Relaxed structures from a DFT study of W at the coincidence interface of Ir(111) with N-terminated TiN(111)

They can include metastable forms and reference structures, such as a clean host or a free molecule. Learned potentials proposed many of the starting structures, and made any amorphous part.

A periodic cell (Ir93N52Ti39W), relaxed in r2SCAN with the first 42 atoms held:
185
Lattice="10.8748 0 0 -5.4374 9.4178 0 0.0246 1.0838 21.7513" pbc="T T T"
Ti 7.55 0.943 17.796
Ti -0.409 1.743 17.827
Ti 2.505 2.425 17.762
Ti 5.468 3.04 17.786
Ti 0.479 4.67 17.812
Ti 3.389 5.272 17.8
Ti 1.255 7.512 17.805
Ti 4.16 8.182 17.803
Ti -3.866 8.955 17.81
Ti -0.899 9.644 17.826
Ti 8.428 3.881 17.874
Ti 6.262 5.952 17.871
Ti -1.74 6.808 17.893
N 5.825 1.366 18.747
N 0.884 2.955 18.691
N 3.794 3.553 18.684
N -2.586 10.158 18.69
N 8.801 2.199 18.814
N 6.695 4.219 18.769
N -1.159 5.136 18.775
N 1.765 5.807 18.752
N 4.616 6.474 18.802
N -3.465 7.292 18.777
N -0.461 7.974 18.8
N 5.375 9.483 18.754
N 2.506 8.688 18.97
Ir 9.23 3.09 20.644
Ir 5.172 5.687 20.643
Ir -1.414 7.909 20.645
Ir 1.109 3.146 20.675
Ir 3.842 3.274 20.67
Ir 6.533 3.368 20.664
Ir -0.319 5.431 20.665
Ir 2.393 5.567 20.666
Ir 1.184 7.924 20.712
Ir 3.858 7.929 20.713
Ir 6.763 7.881 20.669
Ir 2.51 10.25 20.707
Ir 5.287 10.157 20.667
Ir -2.848 10.258 20.674
Ir -0.138 10.369 20.663
Ir 7.953 5.562 20.823
Ir -0.23 1.308 1.112
Ir 2.494 1.341 1.102
Ir 7.892 1.318 1.105
Ir 5.187 1.371 1.111
Ir -1.6 3.641 1.145
Ir 1.111 3.662 1.109
Ir 3.827 3.705 1.114
Ir 6.527 3.717 1.149
Ir -0.199 6.028 1.112
Ir 2.489 6.028 1.136
Ir -2.893 6.067 1.149
Ir 5.22 6.075 1.105
Ir -4.259 8.401 1.11
Ir -1.557 8.416 1.113
Ir 1.127 8.407 1.136
Ir 3.868 8.394 1.131
Ir 9.287 0.545 3.325
Ir 1.129 0.559 3.331
Ir 3.841 0.561 3.347
Ir 6.569 0.551 3.32
Ir -0.238 2.903 3.33
Ir 2.481 2.907 3.339
Ir 5.215 2.903 3.349
Ir 7.927 2.897 3.34
Ir -1.582 5.258 3.35
Ir 1.139 5.257 3.324
Ir 3.863 5.274 3.337
Ir 6.584 5.261 3.328
Ir -2.943 7.615 3.349
Ir -0.213 7.622 3.344
Ir 2.5 7.615 3.321
Ir 5.224 7.618 3.317
Ir -0.213 4.478 5.549
Ir 2.501 4.488 5.537
Ir 5.228 4.475 5.545
Ir -1.577 6.838 5.547
Ir 1.132 2.128 5.565
Ir 3.846 2.127 5.562
Ir 6.56 2.115 5.565
Ir 9.286 2.112 5.561
Ir 7.95 4.472 5.557
Ir 1.14 6.836 5.551
Ir 3.862 6.828 5.556
Ir 6.583 6.824 5.55
Ir -2.955 9.199 5.564
Ir -0.237 9.184 5.554
Ir 2.488 9.182 5.562
Ir 5.206 9.183 5.555
Ir 3.892 3.729 7.728
Ir -0.252 1.338 7.781
Ir 7.931 1.31 7.759
Ir 2.438 1.377 7.802
Ir 5.152 1.367 7.799
Ir 6.572 3.638 7.79
Ir -1.547 3.665 7.772
Ir 1.199 3.748 7.779
Ir -2.927 6.013 7.764
Ir 5.219 5.999 7.761
Ir -0.21 6.071 7.767
Ir 2.531 6.091 7.771
Ir -4.338 8.381 7.774
Ir -1.635 8.413 7.777
Ir 1.115 8.433 7.785
Ir 3.866 8.402 7.778
Ir 6.409 0.606 9.915
Ir 8.124 2.708 9.924
Ir 2.74 3.183 9.9
Ir 6.694 5.122 9.887
Ir -1.49 5.212 9.933
Ir 1.224 5.394 9.924
Ir -3.028 7.539 9.944
Ir -0.287 7.687 9.931
Ir 2.512 7.8 9.935
Ir 3.607 0.601 9.952
Ir 0.003 2.921 9.954
Ir 5.13 7.361 9.952
Ir -4.607 9.808 9.957
W 5.35 2.945 10.372
N 3.819 3.551 11.65
N 4.623 6.562 11.743
N 5.874 1.482 11.754
N 8.75 2.16 11.77
N 0.797 2.875 11.812
N 6.557 4.317 11.757
N 1.669 5.74 11.84
N 2.534 8.68 11.757
N 5.443 9.458 11.759
N 3.005 0.701 11.87
N -1.312 5.074 11.905
N -3.32 7.266 11.898
N -0.37 7.932 11.902
Ti 1.284 1.163 12.738
Ti 2.118 4.034 12.694
Ti 2.914 7.009 12.729
Ti 7.139 2.687 12.795
Ti -0.863 3.351 12.769
Ti 4.958 4.947 12.772
Ti 7.885 5.556 12.781
Ti 0.007 6.221 12.773
Ti 5.844 7.767 12.78
Ti -2.035 8.429 12.776
Ti 0.883 9.186 12.788
Ti 3.767 9.912 12.774
Ti 4.191 1.883 12.899
N 7.53 0.962 14.079
N -0.424 1.692 14.079
N 2.512 2.417 14.079
N 5.444 3.13 14.084
N 8.359 3.862 14.111
N 0.418 4.585 14.098
N 3.348 5.306 14.065
N 6.258 6.032 14.091
N -1.69 6.742 14.134
N 1.27 7.487 14.091
N 4.186 8.217 14.071
N -3.77 8.934 14.111
N -0.823 9.636 14.116
Ti 5.875 1.405 15.3
Ti 8.756 2.155 15.305
Ti 0.835 2.901 15.251
Ti 3.793 3.629 15.265
Ti 6.669 4.31 15.302
Ti -1.274 5.065 15.321
Ti 1.721 5.8 15.274
Ti 4.612 6.548 15.29
Ti -3.375 7.237 15.317
Ti -0.402 7.96 15.314
Ti 2.533 8.68 15.289
Ti 5.399 9.45 15.291
Ti -2.514 10.126 15.284
N 4.182 1.913 16.45
N 2.104 4.11 16.444
N 1.237 1.212 16.454
N 7.121 2.636 16.499
N -0.836 3.387 16.479
N 5.024 4.824 16.478
N 7.946 5.553 16.524
N 0.017 6.282 16.486
N 2.927 7.007 16.501
N 5.832 7.732 16.495
N -2.103 8.436 16.488
N 0.845 9.159 16.507
N 3.758 9.897 16.508

A periodic cell (Ir93N52Ti39W), relaxed in r2SCAN with the first 42 atoms held:
185
Lattice="10.8748 0 0 -5.4374 9.4178 0 0.0246 1.0838 21.7513" pbc="T T T"
Ti 7.55 0.943 17.796
Ti -0.409 1.743 17.827
Ti 2.505 2.425 17.762
Ti 5.468 3.04 17.786
Ti 0.479 4.67 17.812
Ti 3.389 5.272 17.8
Ti 1.255 7.512 17.805
Ti 4.16 8.182 17.803
Ti -3.866 8.955 17.81
Ti -0.899 9.644 17.826
Ti 8.428 3.881 17.874
Ti 6.262 5.952 17.871
Ti -1.74 6.808 17.893
N 5.825 1.366 18.747
N 0.884 2.955 18.691
N 3.794 3.553 18.684
N -2.586 10.158 18.69
N 8.801 2.199 18.814
N 6.695 4.219 18.769
N -1.159 5.136 18.775
N 1.765 5.807 18.752
N 4.616 6.474 18.802
N -3.465 7.292 18.777
N -0.461 7.974 18.8
N 5.375 9.483 18.754
N 2.506 8.688 18.97
Ir 9.23 3.09 20.644
Ir 5.172 5.687 20.643
Ir -1.414 7.909 20.645
Ir 1.109 3.146 20.675
Ir 3.842 3.274 20.67
Ir 6.533 3.368 20.664
Ir -0.319 5.431 20.665
Ir 2.393 5.567 20.666
Ir 1.184 7.924 20.712
Ir 3.858 7.929 20.713
Ir 6.763 7.881 20.669
Ir 2.51 10.25 20.707
Ir 5.287 10.157 20.667
Ir -2.848 10.258 20.674
Ir -0.138 10.369 20.663
Ir 7.953 5.562 20.823
Ir -0.231 1.31 1.114
Ir 2.491 1.344 1.101
Ir 7.892 1.32 1.106
Ir 5.186 1.374 1.109
Ir -1.601 3.645 1.148
Ir 1.109 3.663 1.113
Ir 3.825 3.709 1.117
Ir 6.523 3.722 1.148
Ir -0.197 6.024 1.111
Ir 2.486 6.03 1.144
Ir -2.895 6.065 1.149
Ir 5.217 6.077 1.109
Ir -4.263 8.402 1.108
Ir -1.56 8.415 1.127
Ir 1.127 8.409 1.139
Ir 3.865 8.396 1.135
Ir 9.286 0.549 3.329
Ir 1.129 0.559 3.332
Ir 3.845 0.565 3.336
Ir 6.57 0.555 3.32
Ir -0.238 2.905 3.335
Ir 2.48 2.91 3.34
Ir 7.923 2.903 3.339
Ir 1.138 5.263 3.342
Ir 3.859 5.276 3.348
Ir 6.574 5.265 3.343
Ir -2.945 7.619 3.341
Ir -0.221 7.626 3.343
Ir 2.5 7.619 3.331
Ir 5.219 7.621 3.324
Ir 5.215 2.91 3.354
Ir -1.59 5.258 3.359
Ir 3.848 2.123 5.543
Ir 1.13 6.843 5.545
Ir 6.583 6.84 5.548
Ir 1.138 2.128 5.564
Ir 6.554 2.121 5.561
Ir 9.284 2.122 5.562
Ir -0.214 4.48 5.562
Ir 2.5 4.488 5.556
Ir 5.214 4.482 5.578
Ir 7.931 4.473 5.571
Ir -1.584 6.834 5.554
Ir 3.86 6.832 5.576
Ir -2.95 9.197 5.558
Ir -0.235 9.19 5.558
Ir 2.494 9.189 5.57
Ir 5.207 9.187 5.565
Ir -0.257 1.346 7.777
Ir 7.91 1.315 7.791
Ir 2.455 1.368 7.794
Ir 5.166 1.353 7.781
Ir 6.577 3.638 7.789
Ir -1.57 3.681 7.777
Ir 1.165 3.723 7.766
Ir 3.88 3.69 7.79
Ir -2.94 6.014 7.774
Ir 5.214 5.982 7.847
Ir -0.208 6.07 7.77
Ir 2.552 6.068 7.804
Ir -4.337 8.392 7.784
Ir -1.617 8.404 7.773
Ir 1.125 8.426 7.779
Ir 3.854 8.434 7.771
Ir 6.405 0.711 9.942
Ir 8.114 2.757 9.944
Ir -0.084 2.955 9.946
Ir 2.622 3.012 9.948
Ir 6.63 5.083 9.924
Ir -1.522 5.235 9.945
Ir 1.196 5.383 9.93
Ir -2.986 7.549 9.938
Ir -0.258 7.702 9.936
Ir 2.514 7.758 9.937
Ir 0.946 0.528 9.952
Ir 3.652 0.557 9.958
Ir 5.246 7.529 9.952
W 3.87 5.354 10.139
N 3.743 3.74 11.592
N 4.595 6.499 11.722
N 5.453 9.416 11.712
N 5.899 1.425 11.752
N 8.745 2.161 11.769
N 0.757 2.869 11.805
N 6.652 4.402 11.822
N 2.543 8.671 11.753
N 2.99 0.682 11.86
N -1.296 5.083 11.912
N 1.629 5.751 11.869
N -3.324 7.287 11.895
N -0.374 7.921 11.909
Ti 4.235 1.96 12.603
Ti 7.102 2.697 12.708
Ti 2.031 4.041 12.722
Ti 1.264 1.156 12.755
Ti -0.894 3.349 12.786
Ti 5.02 4.829 12.843
Ti 7.905 5.585 12.772
Ti -0.013 6.231 12.826
Ti 2.883 7 12.771
Ti 5.833 7.735 12.798
Ti -2.033 8.434 12.796
Ti 0.887 9.172 12.764
Ti 3.779 9.892 12.754
N 2.51 2.425 14.04
N 5.427 3.124 14.05
N 7.531 0.956 14.07
N -0.432 1.685 14.071
N 8.352 3.859 14.114
N 0.407 4.58 14.117
N 3.343 5.313 14.075
N 6.262 6.032 14.107
N 1.265 7.486 14.114
N 4.183 8.205 14.066
N -3.778 8.933 14.099
N -0.827 9.663 14.091
N -1.679 6.758 14.155
Ti 3.763 3.622 15.239
Ti 5.851 1.432 15.251
Ti 8.746 2.145 15.296
Ti 0.8 2.902 15.264
Ti 6.694 4.338 15.307
Ti -1.263 5.074 15.332
Ti 1.729 5.797 15.291
Ti 4.608 6.545 15.303
Ti -3.367 7.247 15.32
Ti -0.384 7.956 15.329
Ti 2.53 8.682 15.287
Ti 5.4 9.444 15.285
Ti -2.509 10.146 15.253
N 1.242 1.21 16.445
N 4.179 1.913 16.435
N 2.102 4.102 16.446
N 7.112 2.632 16.486
N -0.842 3.382 16.484
N 5.021 4.816 16.47
N 7.942 5.551 16.531
N 0.011 6.29 16.497
N 2.929 7.007 16.508
N 5.832 7.732 16.496
N -2.098 8.45 16.48
N 0.843 9.172 16.496
N 3.754 9.9 16.507

A periodic cell (Ir92N52Ti39W), relaxed in r2SCAN with the first 42 atoms held:
184
Lattice="10.8748 0 0 -5.4374 9.4178 0 0.0246 1.0838 21.7513" pbc="T T T"
Ti 7.55 0.943 17.796
Ti -0.409 1.743 17.827
Ti 2.505 2.425 17.762
Ti 5.468 3.04 17.786
Ti 0.479 4.67 17.812
Ti 3.389 5.272 17.8
Ti 1.255 7.512 17.805
Ti 4.16 8.182 17.803
Ti -3.866 8.955 17.81
Ti -0.899 9.644 17.826
Ti 8.428 3.881 17.874
Ti 6.262 5.952 17.871
Ti -1.74 6.808 17.893
N 5.825 1.366 18.747
N 0.884 2.955 18.691
N 3.794 3.553 18.684
N -2.586 10.158 18.69
N 8.801 2.199 18.814
N 6.695 4.219 18.769
N -1.159 5.136 18.775
N 1.765 5.807 18.752
N 4.616 6.474 18.802
N -3.465 7.292 18.777
N -0.461 7.974 18.8
N 5.375 9.483 18.754
N 2.506 8.688 18.97
Ir 9.23 3.09 20.644
Ir 5.172 5.687 20.643
Ir -1.414 7.909 20.645
Ir 1.109 3.146 20.675
Ir 3.842 3.274 20.67
Ir 6.533 3.368 20.664
Ir -0.319 5.431 20.665
Ir 2.393 5.567 20.666
Ir 1.184 7.924 20.712
Ir 3.858 7.929 20.713
Ir 6.763 7.881 20.669
Ir 2.51 10.25 20.707
Ir 5.287 10.157 20.667
Ir -2.848 10.258 20.674
Ir -0.138 10.369 20.663
Ir 7.953 5.562 20.823
Ir -0.231 1.308 1.111
Ir 2.492 1.341 1.103
Ir 7.891 1.319 1.105
Ir 5.186 1.369 1.11
Ir -1.6 3.644 1.148
Ir 1.11 3.661 1.111
Ir 3.825 3.705 1.113
Ir 6.524 3.717 1.147
Ir -0.199 6.026 1.111
Ir 2.487 6.028 1.139
Ir 5.22 6.075 1.105
Ir -4.26 8.4 1.109
Ir -1.557 8.413 1.114
Ir 1.125 8.408 1.137
Ir 3.866 8.394 1.147
Ir -2.892 6.066 1.153
Ir 9.287 0.548 3.325
Ir 1.127 0.561 3.33
Ir 3.836 0.561 3.346
Ir 6.564 0.55 3.32
Ir -0.236 2.906 3.334
Ir 2.48 2.91 3.34
Ir 7.923 2.898 3.338
Ir 1.138 5.26 3.333
Ir 3.864 5.271 3.338
Ir 6.581 5.256 3.331
Ir 2.5 7.616 3.326
Ir 5.226 7.616 3.317
Ir 5.212 2.902 3.35
Ir -1.587 5.254 3.363
Ir -2.944 7.615 3.351
Ir -0.22 7.622 3.353
Ir 9.286 2.097 5.537
Ir 2.502 4.494 5.548
Ir 1.155 6.845 5.534
Ir 6.565 6.826 5.53
Ir 1.129 2.128 5.576
Ir 3.839 2.129 5.562
Ir 6.559 2.117 5.565
Ir -0.21 4.478 5.558
Ir 5.225 4.469 5.559
Ir 7.946 4.465 5.574
Ir -1.578 6.831 5.557
Ir 3.866 6.83 5.568
Ir -2.961 9.187 5.568
Ir -0.245 9.189 5.564
Ir 2.484 9.187 5.565
Ir 5.205 9.184 5.56
Ir -0.256 1.344 7.778
Ir 7.912 1.316 7.773
Ir 2.44 1.37 7.816
Ir 5.157 1.357 7.781
Ir 6.578 3.646 7.805
Ir -1.543 3.689 7.802
Ir 1.22 3.747 7.78
Ir 3.89 3.711 7.758
Ir -2.912 6.002 7.782
Ir 5.234 5.977 7.769
Ir -0.224 6.061 7.791
Ir 2.524 6.102 7.77
Ir -4.345 8.366 7.777
Ir -1.637 8.417 7.783
Ir 1.105 8.43 7.78
Ir 3.861 8.406 7.776
Ir 6.37 0.724 9.944
Ir 0.038 2.959 9.939
Ir 2.768 3.133 9.936
W -1.492 5.211 9.929
Ir 1.237 5.404 9.944
Ir 5.091 7.336 9.943
Ir -3.023 7.509 9.947
Ir -0.311 7.684 9.936
Ir 2.493 7.901 9.938
Ir 3.591 0.561 9.976
Ir 8.186 2.695 9.954
Ir 6.723 5.04 9.961
Ir -4.668 9.784 9.967
N 3.726 3.613 11.667
N 4.621 6.559 11.742
N 5.905 1.403 11.767
N 8.744 2.147 11.789
N 0.765 2.872 11.813
N 6.652 4.397 11.825
N 2.551 8.678 11.767
N 5.427 9.457 11.771
N 2.966 0.675 11.869
N -1.327 5.102 11.894
N 1.649 5.76 11.851
N -3.319 7.268 11.908
N -0.383 7.928 11.912
Ti 4.231 1.923 12.622
Ti 4.934 4.852 12.646
Ti 7.086 2.688 12.714
Ti 2.066 4.046 12.687
Ti 2.929 6.998 12.733
Ti 1.266 1.17 12.76
Ti -0.895 3.354 12.766
Ti 0.008 6.239 12.803
Ti 5.844 7.763 12.762
Ti -2.036 8.431 12.81
Ti 0.895 9.156 12.779
Ti 3.767 9.909 12.803
Ti 7.878 5.59 12.855
N 5.427 3.123 14.05
N 7.525 0.952 14.085
N -0.435 1.703 14.084
N 2.502 2.42 14.06
N 8.348 3.858 14.114
N 0.404 4.586 14.112
N 3.358 5.303 14.055
N 6.258 6.041 14.115
N 1.265 7.473 14.108
N 4.186 8.206 14.076
N -3.774 8.937 14.116
N -0.829 9.653 14.101
N -1.683 6.756 14.157
Ti 3.778 3.619 15.223
Ti 5.857 1.401 15.265
Ti 8.739 2.159 15.299
Ti 0.798 2.908 15.262
Ti 6.68 4.329 15.305
Ti -1.269 5.078 15.336
Ti 1.716 5.798 15.283
Ti 4.623 6.538 15.281
Ti -3.368 7.266 15.334
Ti -0.396 7.945 15.329
Ti 2.523 8.673 15.3
Ti 5.395 9.446 15.295
Ti -2.512 10.146 15.264
N 1.241 1.216 16.448
N 4.18 1.918 16.434
N 2.106 4.105 16.437
N 7.106 2.635 16.488
N -0.843 3.385 16.485
N 5.018 4.815 16.464
N 7.935 5.55 16.527
N 0.017 6.285 16.498
N 2.931 7 16.5
N 5.829 7.731 16.497
N -2.099 8.451 16.488
N 0.843 9.167 16.503
N 3.753 9.897 16.509

A periodic cell (Ir93N52Ti39W), relaxed in r2SCAN with the first 42 atoms held:
185
Lattice="10.8748 0 0 -5.4374 9.4178 0 0.0246 1.0838 21.7513" pbc="T T T"
Ti 7.55 0.943 17.796
Ti -0.409 1.743 17.827
Ti 2.505 2.425 17.762
Ti 5.468 3.04 17.786
Ti 0.479 4.67 17.812
Ti 3.389 5.272 17.8
Ti 1.255 7.512 17.805
Ti 4.16 8.182 17.803
Ti -3.866 8.955 17.81
Ti -0.899 9.644 17.826
Ti 8.428 3.881 17.874
Ti 6.262 5.952 17.871
Ti -1.74 6.808 17.893
N 5.825 1.366 18.747
N 0.884 2.955 18.691
N 3.794 3.553 18.684
N -2.586 10.158 18.69
N 8.801 2.199 18.814
N 6.695 4.219 18.769
N -1.159 5.136 18.775
N 1.765 5.807 18.752
N 4.616 6.474 18.802
N -3.465 7.292 18.777
N -0.461 7.974 18.8
N 5.375 9.483 18.754
N 2.506 8.688 18.97
Ir 9.23 3.09 20.644
Ir 5.172 5.687 20.643
Ir -1.414 7.909 20.645
Ir 1.109 3.146 20.675
Ir 3.842 3.274 20.67
Ir 6.533 3.368 20.664
Ir -0.319 5.431 20.665
Ir 2.393 5.567 20.666
Ir 1.184 7.924 20.712
Ir 3.858 7.929 20.713
Ir 6.763 7.881 20.669
Ir 2.51 10.25 20.707
Ir 5.287 10.157 20.667
Ir -2.848 10.258 20.674
Ir -0.138 10.369 20.663
Ir 7.953 5.562 20.823
Ir -0.233 1.307 1.112
Ir 2.49 1.339 1.099
Ir 7.89 1.318 1.106
Ir 5.184 1.369 1.108
Ir -1.601 3.643 1.147
Ir 1.108 3.66 1.109
Ir 3.824 3.705 1.116
Ir 6.523 3.718 1.144
Ir -0.2 6.026 1.111
Ir 2.484 6.028 1.136
Ir 5.217 6.075 1.104
Ir -4.262 8.399 1.109
Ir -1.559 8.412 1.117
Ir 1.122 8.407 1.137
Ir 3.865 8.393 1.133
Ir -2.895 6.065 1.153
Ir 9.283 0.544 3.324
Ir 1.123 0.555 3.327
Ir 3.835 0.562 3.344
Ir 6.563 0.552 3.319
Ir -0.24 2.9 3.334
Ir 2.478 2.905 3.332
Ir 5.209 2.905 3.343
Ir 7.921 2.897 3.336
Ir 1.136 5.258 3.331
Ir 3.857 5.269 3.333
Ir 6.575 5.256 3.33
Ir 2.496 7.614 3.323
Ir 5.217 7.614 3.318
Ir -1.589 5.252 3.358
Ir -2.95 7.612 3.35
Ir -0.221 7.622 3.352
Ir 2.499 4.486 5.546
Ir -1.585 6.833 5.55
Ir 6.57 6.816 5.549
Ir 1.137 2.125 5.558
Ir 3.836 2.127 5.562
Ir 6.546 2.123 5.553
Ir 9.282 2.113 5.559
Ir -0.212 4.473 5.55
Ir 5.211 4.465 5.557
Ir 7.934 4.467 5.566
Ir 1.137 6.833 5.553
Ir 3.855 6.815 5.555
Ir -2.96 9.191 5.557
Ir -0.247 9.195 5.553
Ir 2.481 9.186 5.558
Ir 5.198 9.177 5.553
Ir -1.547 3.683 7.746
Ir -4.34 8.358 7.747
Ir 1.084 8.434 7.746
Ir -0.255 1.327 7.76
Ir 7.912 1.315 7.773
Ir 2.441 1.368 7.823
Ir 5.157 1.36 7.79
Ir 6.58 3.648 7.809
Ir 1.19 3.739 7.784
Ir 3.877 3.701 7.764
Ir -2.936 6.019 7.767
Ir 5.219 5.971 7.789
Ir -0.212 6.063 7.77
Ir 2.525 6.087 7.79
Ir -1.633 8.414 7.777
Ir 3.849 8.403 7.769
Ir 6.42 0.673 9.938
Ir 8.122 2.801 9.898
Ir 2.717 3.12 9.938
Ir 6.674 5.106 9.945
Ir -1.512 5.221 9.931
Ir 1.209 5.372 9.942
Ir -3.029 7.54 9.932
Ir -0.285 7.693 9.927
Ir 2.428 7.791 9.88
Ir -4.531 9.798 9.911
Ir 3.639 0.574 9.982
Ir -0.019 2.895 9.95
Ir 5.104 7.388 9.952
W 9.236 0.514 10.316
N 3.72 3.608 11.652
N 4.613 6.587 11.741
N 2.638 8.735 11.731
N 5.363 9.501 11.743
N 5.938 1.402 11.756
N 8.763 2.074 11.754
N 0.752 2.843 11.816
N 6.659 4.4 11.802
N 1.651 5.754 11.847
N 2.976 0.678 11.868
N -1.303 5.069 11.908
N -3.325 7.281 11.893
N -0.364 7.925 11.901
Ti 4.253 1.926 12.612
Ti 4.933 4.854 12.617
Ti 7.093 2.701 12.726
Ti 2.062 4.035 12.678
Ti 2.92 6.989 12.742
Ti 1.282 1.162 12.784
Ti -0.872 3.361 12.801
Ti 7.902 5.585 12.806
Ti -0.004 6.223 12.79
Ti 5.848 7.743 12.79
Ti -2.022 8.424 12.795
Ti 0.888 9.168 12.793
Ti 3.764 9.902 13.023
N 5.432 3.125 14.031
N 3.364 5.305 14.04
N 7.526 0.957 14.116
N -0.424 1.699 14.127
N 2.505 2.417 14.053
N 8.349 3.846 14.101
N 0.409 4.58 14.105
N 6.264 6.043 14.097
N -1.676 6.757 14.143
N 1.282 7.483 14.099
N 4.189 8.201 14.114
N -3.777 8.938 14.107
N -0.818 9.655 14.089
Ti 3.783 3.619 15.206
Ti 5.879 1.402 15.261
Ti 8.744 2.174 15.328
Ti 0.798 2.894 15.266
Ti 6.68 4.346 15.287
Ti -1.272 5.08 15.329
Ti 1.71 5.792 15.274
Ti 4.615 6.549 15.278
Ti -3.359 7.268 15.321
Ti -0.383 7.941 15.32
Ti 2.521 8.663 15.325
Ti 5.418 9.441 15.326
Ti -2.49 10.14 15.256
N 4.183 1.921 16.429
N 2.114 4.106 16.434
N 1.256 1.215 16.456
N 7.103 2.645 16.491
N -0.839 3.391 16.492
N 5.021 4.814 16.458
N 7.937 5.552 16.525
N 0.018 6.283 16.496
N 2.93 6.991 16.504
N 5.838 7.723 16.5
N -2.092 8.448 16.485
N 0.84 9.167 16.507
N 3.756 9.897 16.523

A periodic cell (Ir92N52Ti39W), relaxed in r2SCAN with the first 42 atoms held:
184
Lattice="10.8748 0 0 -5.4374 9.4178 0 0.0246 1.0838 21.7513" pbc="T T T"
Ti 7.55 0.943 17.796
Ti -0.409 1.743 17.827
Ti 2.505 2.425 17.762
Ti 5.468 3.04 17.786
Ti 0.479 4.67 17.812
Ti 3.389 5.272 17.8
Ti 1.255 7.512 17.805
Ti 4.16 8.182 17.803
Ti -3.866 8.955 17.81
Ti -0.899 9.644 17.826
Ti 8.428 3.881 17.874
Ti 6.262 5.952 17.871
Ti -1.74 6.808 17.893
N 5.825 1.366 18.747
N 0.884 2.955 18.691
N 3.794 3.553 18.684
N -2.586 10.158 18.69
N 8.801 2.199 18.814
N 6.695 4.219 18.769
N -1.159 5.136 18.775
N 1.765 5.807 18.752
N 4.616 6.474 18.802
N -3.465 7.292 18.777
N -0.461 7.974 18.8
N 5.375 9.483 18.754
N 2.506 8.688 18.97
Ir 9.23 3.09 20.644
Ir 5.172 5.687 20.643
Ir -1.414 7.909 20.645
Ir 1.109 3.146 20.675
Ir 3.842 3.274 20.67
Ir 6.533 3.368 20.664
Ir -0.319 5.431 20.665
Ir 2.393 5.567 20.666
Ir 1.184 7.924 20.712
Ir 3.858 7.929 20.713
Ir 6.763 7.881 20.669
Ir 2.51 10.25 20.707
Ir 5.287 10.157 20.667
Ir -2.848 10.258 20.674
Ir -0.138 10.369 20.663
Ir 7.953 5.562 20.823
Ir -0.233 1.307 1.111
Ir 2.489 1.34 1.102
Ir 7.89 1.318 1.121
Ir 5.184 1.367 1.109
Ir -1.6 3.643 1.146
Ir 1.107 3.659 1.112
Ir 3.822 3.703 1.114
Ir 6.522 3.715 1.146
Ir -0.2 6.026 1.108
Ir 2.485 6.026 1.14
Ir 5.216 6.074 1.105
Ir -4.261 8.399 1.111
Ir -1.559 8.412 1.116
Ir 1.124 8.405 1.136
Ir 3.865 8.392 1.132
Ir -2.896 6.064 1.153
Ir 6.558 0.544 3.319
Ir 9.282 0.541 3.324
Ir 1.124 0.556 3.331
Ir 3.83 0.558 3.346
Ir -0.242 2.902 3.333
Ir 2.475 2.907 3.341
Ir 5.206 2.898 3.347
Ir 7.921 2.893 3.337
Ir 1.135 5.259 3.335
Ir 3.859 5.269 3.34
Ir 6.576 5.255 3.33
Ir 2.497 7.61 3.326
Ir 5.22 7.612 3.317
Ir -1.589 5.254 3.359
Ir -2.95 7.612 3.355
Ir -0.221 7.616 3.352
Ir 7.936 4.447 5.545
Ir -0.236 9.194 5.538
Ir 5.182 9.188 5.53
Ir 1.126 2.119 5.572
Ir 3.832 2.121 5.566
Ir 6.552 2.11 5.563
Ir 9.282 2.112 5.564
Ir -0.219 4.478 5.559
Ir 2.497 4.486 5.55
Ir 5.217 4.462 5.552
Ir -1.59 6.831 5.557
Ir 1.131 6.838 5.565
Ir 3.859 6.827 5.571
Ir 6.571 6.815 5.551
Ir -2.97 9.186 5.57
Ir 2.482 9.182 5.566
Ir -0.253 1.328 7.772
Ir 5.154 1.347 7.771
Ir 7.906 1.308 7.784
Ir 2.441 1.374 7.816
Ir 6.59 3.648 7.774
Ir -1.56 3.667 7.777
Ir 1.191 3.744 7.79
Ir 3.882 3.692 7.761
Ir -2.933 6.035 7.79
Ir 5.212 5.95 7.771
Ir -0.209 6.068 7.774
Ir 2.525 6.092 7.786
Ir -4.344 8.348 7.8
Ir -1.663 8.405 7.796
Ir 1.092 8.438 7.782
Ir 3.862 8.401 7.777
Ir 6.373 0.715 9.931
Ir 2.754 3.147 9.941
Ir 6.68 5.057 9.944
Ir -1.508 5.237 9.937
Ir 1.224 5.415 9.937
Ir 5.102 7.291 9.938
W -3.067 7.513 9.931
Ir 2.487 7.888 9.939
Ir 3.585 0.558 9.978
Ir 8.184 2.695 9.952
Ir 0.019 2.916 9.952
Ir -0.328 7.699 9.951
Ir -4.684 9.766 9.972
N 3.729 3.611 11.663
N 4.624 6.559 11.747
N 5.908 1.409 11.758
N 8.752 2.156 11.785
N 0.773 2.874 11.813
N 6.664 4.4 11.81
N 1.654 5.76 11.847
N 2.555 8.675 11.765
N 5.424 9.463 11.779
N 2.983 0.668 11.879
N -1.295 5.085 11.916
N -3.281 7.296 11.885
N -0.39 7.929 11.923
Ti 4.242 1.925 12.631
Ti 4.943 4.844 12.639
Ti 1.281 1.174 12.749
Ti 7.094 2.687 12.718
Ti 2.071 4.05 12.695
Ti 2.928 6.994 12.732
Ti -0.882 3.357 12.778
Ti 7.911 5.572 12.812
Ti 0.006 6.231 12.798
Ti 5.851 7.766 12.754
Ti 0.901 9.159 12.768
Ti 3.77 9.911 12.803
Ti -2.007 8.448 12.879
N 5.431 3.128 14.047
N 7.53 0.955 14.081
N -0.429 1.7 14.089
N 2.506 2.418 14.064
N 8.349 3.864 14.109
N 0.412 4.588 14.115
N 3.365 5.303 14.053
N 6.273 6.045 14.106
N 1.273 7.479 14.113
N 4.196 8.205 14.073
N -3.772 8.937 14.117
N -0.816 9.661 14.111
N -1.678 6.757 14.161
Ti 3.785 3.622 15.223
Ti 5.86 1.4 15.263
Ti 8.743 2.164 15.303
Ti 0.802 2.908 15.265
Ti 6.683 4.336 15.296
Ti -1.266 5.085 15.331
Ti 1.721 5.8 15.284
Ti 4.623 6.539 15.278
Ti -3.366 7.26 15.334
Ti -0.382 7.946 15.337
Ti 2.535 8.68 15.297
Ti 5.408 9.445 15.29
Ti -2.513 10.153 15.276
N 4.183 1.922 16.436
N 2.11 4.108 16.437
N 1.243 1.218 16.452
N 7.11 2.639 16.486
N -0.841 3.385 16.485
N 5.021 4.817 16.462
N 7.938 5.551 16.527
N 0.022 6.285 16.5
N 2.936 7.002 16.498
N 5.834 7.73 16.495
N -2.096 8.451 16.489
N 0.849 9.169 16.505
N 3.755 9.899 16.508
